First-principles data

At the r2SCAN+rVV10 on r2SCAN geometries level, the recoil ejection of O from the surface of rearranged form of bare monoclinic HfO2(001) (kick along the outward normal to the O atom, which has 3 O-Hf bonds to the surface and lies 1.59 Å below the highest atom, 1.06 nm² cell at 0 K) (remark: not checked against measurements) shows a ΔE for removal of neutral O to infinity (all atoms frozen) of 9.96 eV.
At the RPBE on r2SCAN geometries level, the recoil ejection of H from the surface of (100)-oriented Ge slab with a 2×1 reconstruction and every dimer atom singly terminated by H (outermost H atom with 1 H-Ge bond to the surface, recoil along the outward surface normal, 1.28 nm² cell, 0 K) (remark: the same calculation in r2SCAN missed its lab check on differences between elements' cohesive energies) shows a ΔE for removal of neutral H to infinity (all atoms frozen) of 2.95 eV.
According to r2SCAN+rVV10 on r2SCAN geometries, the recoil ejection of H from the surface of Si(111) with an on-top H monolayer (one per top Si) plus an additional 1.7 HCl per nm² (outermost H atom with 1 H-Si bond to the surface, recoil along the outward surface normal, 1.15 nm² cell, 0 K) (remark: the same calculation in r2SCAN missed its lab check on differences between elements' cohesive energies) has a ΔE for removal of neutral H to infinity (all atoms frozen) of 3.66 eV.